Calculated properties

Task: estimate the r2SCAN result for AlP (F-43m) with 6.25% of the Al atoms replaced by Be (1.5×10²¹ cm⁻³) (periodic array of neutral dopants, at the undoped r2SCAN lattice, no spin-orbit coupling) (remark: not checked against measurements).
Answer: Fermi level below the valence band edge (undoped host with as many holes in jellium) 0.206 eV

Q: What does HISS give for As on N's site in wurtzite AlN in P63mc (net spin 1 μB at charge +1 and 0 μB at charge 0) (remark: this method missed its lab check)?
A: The transition level above valence band (+1/0) is 1.61 eV and the transition level below conduction band (+1/0) is 5.01 eV.

Q: What does rev-vdW-DF2 give for the reaction Rh(EtCp)(CO)2* → Rh(CO)2* + (EtCp)* on Rh(111) precovered with 1.3 (EtCp) per nm² (1.57 nm² cell) (remark: this method missed its lab check on clean surfaces' barriers; only an estimate, as no saddle converged; the clean surface's value is doubtful)?
A: The energy of the transition state less that on the clean surface, both relative to the gas is 0.57 eV.

Task: estimate the r2SCAN result for an In atom (bonded to 6 O; to 7 O without the defect; 2.42 Å from the defect) at an O vacancy (charge 0; the missing O was bonded to 4 In; nearest metals In at 1.8 Å, In at 2.0 Å, In at 2.4 Å, In at 2.6 Å and In at 3.3 Å) in In-Ga-O in the amorphous phase (In:Ga at. ratio 3:1) (remark: not checked against measurements; a learned potential made the glass; it may ionize in a larger cell; with the core hole its sign may differ).
Answer: initial-state In 1s binding-energy shift (relative to its element's mean in the defect-free film) 0.01 eV and initial-state In 1s binding-energy shift (relative to the same atom without the defect) 0.16 eV

Task: estimate the r2SCAN result for an O atom (bonded to 2 Ga and 1 Zn; 3.15 Å from the defect) at an O vacancy (charge 0; the missing O was bonded to 1 In, 1 Ga and 1 Zn; nearest metals Ga at 1.7 Å, Zn at 1.7 Å, In at 2.9 Å, Ga at 3.1 Å and Ga at 3.2 Å) in amorphous indium gallium zinc oxide with an atomic ratio of In:Ga:Zn = 1:2:1 (remark: not checked against measurements; a learned potential made the glass; includes a lasting rearrangement of the glass; with the core hole its sign may differ).
Answer: initial-state O 1s binding-energy shift (relative to its element's mean in the defect-free film) 0.18 eV and initial-state O 1s binding-energy shift (relative to the same atom without the defect) 0.04 eV

Task: estimate the r2SCAN result for 4H-SiC:Tl (P63mc, 1.56% of C sites, [Tl] = 7.6×10²⁰ cm⁻³) (periodic array of neutral dopants, site beside 4 Si (hexagonal), at the undoped r2SCAN lattice, site symmetry 3m, no spin-orbit coupling) (remark: not checked against measurements; another form is close in energy, and other methods may prefer it).
Answer: theoretical mean energy of the minority-spin Tl p level in the gap (above the valence band edge) 1.62 eV, theoretical bottom of the minority-spin Tl p level in the gap (above the valence band edge) 1.25 eV, theoretical top of the minority-spin Tl p level in the gap (above the valence band edge) 2.01 eV, filling of the minority-spin Tl p level in the gap 67 % and share on Tl of the minority-spin Tl p level in the gap 31 %

Q: What does r²SCAN ΔSCF on r²SCAN+rVV10 geometries give for a C atom (bonded to 3 H and In; one of 2 alike) of intact adsorbed InMe3 on monoclinic HfO2 (-111) surface after fluorination (18.3 × 10¹⁴ F atoms/cm²) (coverage 0.76 per nm²) (remark: its lab check passed, but had no case like this; the surface is metastable, as it has a lower form; partly dissociated, with a bond stretched by over 18%; at best metastable, as a reacted form is lower; a bond of the surface opens)?
A: The core-level C 1s binding energy (from the vacuum level of the adsorbate-free surface, calibrated to one measured line) is 290.47 eV.

Task: estimate the r2SCAN result for Ni diffusing by the vacancy mechanism in V2AlC in P6_3/mmc (on Al's site, paired with a vacancy of Al).
Answer: magnetic moment of Ni (in the lowest state) 0 μB, relaxation volume (in the lowest state) -3.0 Å³, shortest Ni-V distance (in the lowest state) 2.72 Å and shortest Ni-Al distance (in the lowest state) 2.76 Å

Q: What does RPBE give for NbC in Fm-3m (in shear on (110) along [1-10], other stresses relaxed)?
A: The true shear stress (at 1.4% shear strain) is 3.59 GPa, the true shear stress (at 3.5% shear strain) is 8.83 GPa and the true shear stress (at 7% shear strain) is 16.9 GPa.

Task: estimate the rev-vdW-DF2 with spin-orbit coupling result for monolayer H-WTe2 on a polar monolayer of α-In2Se3-type Ga2S3 (1×1 on 1×1 cells, the polar layer strained to fit, as the polar layer's dipole switches from away from H-WTe2 to toward it) (remark: not checked against measurements; rough, as the gap is nearly or fully closed).
Answer: change in the conduction band offset (H-WTe2's edge minus the polar layer's) -0.994 eV and change in the mean electrostatic potential at H-WTe2's atoms relative to the polar layer's 1.066 V

Q: What does PBEsol ΔSCF on HSE06 geometries give for an N atom (bonded to 3 Ga at 1.93 to 1.95 Å and 1 Ge at 2.03 Å; bonded to the added Ge; 1.6 Å into the GaN from the interface at the Ga face (0001) of GaN) at a Ga dangling bond (backed by three N) with Ge in place of the Ga (charge 0; 0.6 Å into the GaN from the interface at the Ga face (0001) of GaN) in a stack of (0001) GaN capped with Al2SiO5 (remark: atoms' shifts narrowly missed their lab check; one small model of the interface)?
A: The core-level N 1s binding-energy shift (relative to the mean line inside the GaN without the defect) is -0.01 eV, the initial-state part of the N 1s shift (relative to the mean line inside the GaN without the defect) is 0.05 eV and the final-state (screening) part of the N 1s shift (relative to the mean line inside the GaN without the defect) is -0.06 eV.

Q: What does RPBE + harmonic transition-state theory on rescaled r²SCAN geometries and vibrations give for Ar(i) migration in Ta2N in P-31m (in the slowest direction, along [001]) (remark: not checked against measurements; the lowest interstitial has a host atom off its site, which may take a high barrier to reach; in the undisturbed crystal it would dissolve less, bind to vacancies more strongly and perhaps move faster; the small cell strains the saddle, raising its energy; most of the impurity would be trapped at vacancies, so a measured diffusivity would be lower)?
A: The log10 of the diffusivity in m²/s (100 °C) is -22.9, the log10 of the diffusivity in m²/s (400 °C) is -15.8, the log10 of the diffusivity in m²/s (800 °C) is -12.5, the activation energy of diffusion (Arrhenius slope at 400 °C) is 1.18 eV and the log10 of the diffusion prefactor D0 in m²/s (400 °C) is -7.0.